r2SCAN gives Au<sub>9</sub>AgIn<sub>2</sub> in P4/mmm, #123 a unit-cell edge length a of 4.201 Å and a cell parameter along the c axis of 12.29 Å.
r2SCAN predicts that Al<sub>In</sub> in ordered CuIn<sub>0.5</sub>Ga<sub>0.5</sub>Te<sub>2</sub> in I-42m, #121 (1-in-4 replacement) has a unit-cell edge length a of 6.112 Å, a cell parameter along the c axis of 12.18 Å, an avg. dopant–NN distance (4 neighbors) of 2.673 Å and a relative change in volume per atom of -1.205 %.
r2SCAN+D3(BJ) predicts that Nb substituting for Ta in Ta2CSb2 in R-3m (1 in 14) has a unit-cell edge length a of 3.232 Å, a cell parameter along the c axis of 32.18 Å, an avg. dopant–NN distance (3 neighbors) of 2.217 Å and a relative change in volume per atom of 0.089 %.
r2SCAN+D3(BJ) gives NbSe2 in Cm a unit-cell edge length a of 5.987 Å, a lattice constant b of 3.456 Å, a cell parameter along the c axis of 6.686 Å, a ρ of 6.311 g/cm³, an average nearest-neighbor distance of 2.597 Å and a mean separation ⟨d⟩ between selenium and its 3 closest neighbors of 2.598 Å. As measured, NbSe2 (P63/mmc) has a density of 6.25 g/cm³.
r2SCAN gives Pd<sub>4</sub>Si in Fdd2, #43 a unit-cell edge length a of 9.485 Å, a lattice constant b of 10.64 Å and a cell parameter along the c axis of 6.024 Å.
HSE06 gives ordered Ga<sub>0.75</sub>Al<sub>0.25</sub>P<sub>0.5</sub>As<sub>0.5</sub> in Fmm2, #42 a unit-cell edge length a of 7.866 Å, a lattice constant b of 7.867 Å, a cell parameter along the c axis of 11.14 Å, a ρ of 4.317 g/cm³, an average nearest-neighbor distance of 2.395 Å and a mean separation ⟨d⟩ between gallium and its 4 closest neighbors of 2.411 Å.
HSE06 gives Al<sub>2</sub>TeSe<sub>4</sub> in I4/m, #87 a unit-cell edge length a of 7.693 Å, a cell parameter along the c axis of 6.368 Å, a ρ of 4.384 g/cm³, an average nearest-neighbor distance of 2.467 Å and a mean separation ⟨d⟩ between aluminum and its 4 closest neighbors of 2.409 Å.
r2SCAN predicts that Hf4Pt16AlNi11 in Cm has a unit-cell edge length a of 11.07 Å, a lattice constant b of 11.07 Å and a cell parameter along the c axis of 7.925 Å.
r2SCAN predicts that TiNbMo<sub>6</sub> in Amm2, #38 has a unit-cell edge length a of 4.482 Å, a lattice constant b of 6.331 Å and a cell parameter along the c axis of 8.934 Å.
r2SCAN gives Pb<sub>In</sub> in fluorite-type PtIn<sub>2</sub> (1-in-16 replacement) a unit-cell edge length a of 6.425 Å, an avg. dopant–NN distance (4 neighbors) of 2.818 Å and a relative change in volume per atom of 0.996 %.
r2SCAN predicts that Pt<sub>2</sub>Ni<sub>3</sub>Al<sub>5</sub> in P4/mmm, #123 has a unit-cell edge length a of 2.950 Å, a cell parameter along the c axis of 14.73 Å, a ρ of 9.086 g/cm³, an average nearest-neighbor distance of 2.523 Å and a minimum interatomic distance of 2.490 Å.
r2SCAN predicts that Cd<sub>2</sub>HgTe<sub>3</sub> in C2, #5 has a unit-cell edge length a of 8.051 Å, a lattice constant b of 4.537 Å and a cell parameter along the c axis of 10.55 Å.
r2SCAN predicts that Zn<sub>Au</sub> in Zr<sub>4</sub>AuSnC<sub>2</sub> in P-6m2, #187 (1-in-4 replacement) has a unit-cell edge length a of 3.355 Å, a cell parameter along the c axis of 14.38 Å, an avg. dopant–NN distance (6 neighbors) of 2.960 Å and a relative change in volume per atom of -0.107 %.
r2SCAN predicts that W<sub>V</sub> in HfV<sub>6</sub>Ge<sub>6</sub> in P6/mmm, #191 (1-in-18 replacement) has a unit-cell edge length a of 5.162 Å, a cell parameter along the c axis of 8.396 Å, an avg. dopant–NN distance (10 neighbors) of 2.631 Å and a relative change in volume per atom of 0.545 %.
r2SCAN predicts that Mg<sub>Zn</sub> in ZrCo<sub>2</sub>Zn in P4/mmm, #123 (1-in-8 replacement) has a unit-cell edge length a of 4.059 Å, a cell parameter along the c axis of 3.269 Å, an avg. dopant–NN distance (12 neighbors) of 2.735 Å and a relative change in volume per atom of 0.972 %.
HSE06 gives Cl substituting for I in Cs2ThI6 in P-3m1 (1 in 18) a unit-cell edge length a of 8.595 Å, a cell parameter along the c axis of 7.183 Å, a mean nearest-neighbor distance d<sub>NN</sub> of the dopant site of 2.626 Å and a relative change in volume per atom of -0.522 %.
PBEsol gives ScGe<sub>2</sub> in P2<sub>1</sub>/m, #11 a unit-cell edge length a of 3.847 Å, a lattice constant b of 3.771 Å, a cell parameter along the c axis of 7.602 Å, a ρ of 5.920 g/cm³, an average nearest-neighbor distance of 2.672 Å and a mean separation ⟨d⟩ between germanium and its 8 closest neighbors of 2.791 Å.
r2SCAN gives Cd<sub>5</sub>HgSbSe<sub>5</sub> in R3, #146 (pair in the middle configuration) a unit-cell edge length a of 7.558 Å, a cell parameter along the c axis of 43.48 Å and a d<sub>min</sub>(Sb–Sb) of 7.009 Å.
r2SCAN gives C<sub>P</sub> in ordered In<sub>0.5</sub>Al<sub>0.5</sub>P<sub>0.5</sub>As<sub>0.5</sub> in P-4m2, #115 (1-in-8 replacement) a unit-cell edge length a of 4.030 Å, a cell parameter along the c axis of 11.56 Å, an avg. dopant–NN distance (4 neighbors) of 2.121 Å and a relative change in volume per atom of -2.966 %.
r2SCAN gives CuF<sub>3</sub> in Im-3, #204 a unit-cell edge length a of 7.294 Å.
r2SCAN gives Zr<sub>4</sub>Au<sub>3</sub>In in P4/mmm, #123 a unit-cell edge length a of 4.376 Å and a cell parameter along the c axis of 8.369 Å.
r2SCAN predicts that Ge<sub>Ga</sub> (site 1 of 3) in ordered Ga<sub>0.75</sub>Al<sub>0.25</sub>P<sub>0.5</sub>Sb<sub>0.5</sub> in R3m, #160 (1-in-12 replacement) has a unit-cell edge length a of 4.132 Å, a cell parameter along the c axis of 40.19 Å, an avg. dopant–NN distance (4 neighbors) of 2.563 Å and a relative change in volume per atom of 0.753 %.
r2SCAN+rVV10 gives Ga<sub>Ge</sub> (site 2 of 6) in ordered GeS<sub>0.375</sub>Se<sub>0.375</sub>Te<sub>0.25</sub> in Cm, #8 (1-in-16 replacement) a unit-cell edge length a of 9.160 Å, a lattice constant b of 7.634 Å, a cell parameter along the c axis of 10.91 Å, an avg. dopant–NN distance (3 neighbors) of 2.679 Å and a relative change in volume per atom of -0.909 %.
r2SCAN predicts that Hf6TiC7 in R-3m has a unit-cell edge length a of 3.255 Å and a cell parameter along the c axis of 55.69 Å.